According to an optimally tuned hybrid (PBE-based), KLiO (Cmce, No. 64) has a calculated optimally tuned hybrid-functional separation between the lowest direct gap and the fundamental gap of 0.00 eV, a tuned short-range exact-exchange mixing parameter of 30.1 % and a second central moment of the Wannier function used in the tuning procedure of 1.21 Å².

According to an optimally tuned hybrid (PBE-based, with a spin-orbit correction), Li₂Te (F4̄3m, No. 216) has a calculated optimally tuned hybrid-functional separation between the lowest direct gap and the fundamental gap of 1.12 eV.

At the an optimally tuned hybrid (PBE-based, with a spin-orbit correction) level, Na₂BiSbO₆ (R3, No. 146) shows a calculated optimally tuned hybrid-functional separation between the lowest direct gap and the fundamental gap of 0.09 eV.

According to an optimally tuned hybrid (PBE-based, with a spin-orbit correction), Rb2Sn2O3 (R-3m) has a calculated optimally tuned hybrid-functional separation between the lowest direct gap and the fundamental gap of 0.00 eV.

According to an optimally tuned hybrid (PBE-based, with a spin-orbit correction), RbGeBr₃ (Pna2₁, No. 33) has a calculated optimally tuned hybrid-functional separation between the lowest direct gap and the fundamental gap of 0.00 eV.

At the an optimally tuned hybrid (PBE-based, with a spin-orbit correction) level, ordered Cs₂Sn₀.₅Si₀.₅P₂ (C2, No. 5) shows a calculated optimally tuned hybrid-functional separation between the lowest direct gap and the fundamental gap of 0.41 eV.

At the an optimally tuned hybrid (PBE-based, with a spin-orbit correction) level, CdSiP₂ (Pna2₁, No. 33) shows a calculated optimally tuned hybrid-functional separation between the lowest direct gap and the fundamental gap of 0.11 eV.

According to an optimally tuned hybrid (PBE-based, with a spin-orbit correction), LiScIn2F6 (Fm-3m) has a calculated optimally tuned hybrid-functional separation between the lowest direct gap and the fundamental gap of 0.00 eV.